[HSE06] Mg32Nb15SbO72 (P3): calculated band gap = 5.3 eV